{"formula": "PtSSe", "sg": "P-3m1", "case": "sheet, 4 layers", "xc": "PBE+D3(BJ)", "valence band maximum below the vacuum level [eV]": 4.52}
{"formula": "wurtzite MgTe", "sg": "P63mc", "case": "(10-10) surface, 8.0 Å film", "xc": "PBEsol", "valence band maximum below the vacuum level [eV]": 5.97}
{"formula": "scheelite-type NaO4I(001) slab", "sg": "I4_1/a", "case": "8.5 Å thick", "xc": "r2SCAN", "valence band maximum below the vacuum level [eV]": 8.69}
{"formula": "In3Al2As4Sb", "sg": "R3m", "case": "(11-20) surface, 4.3 Å film", "xc": "PBE+D3", "valence band maximum below the vacuum level [eV]": 5.18}